| Formula | Space group | System | Method | Remark | net μ$_{spin}$ per cell [Bohr magnetons] | Highest spin moment of any atom [Bohr magnetons] |
|---|---|---|---|---|---|---|
| trigonal Ag$_{2}$SrSeTe | P3m1 | neutral Sr vacancy, supercell size: 30 atoms | TPSSh | doubtful | 0.498 | 0.079 |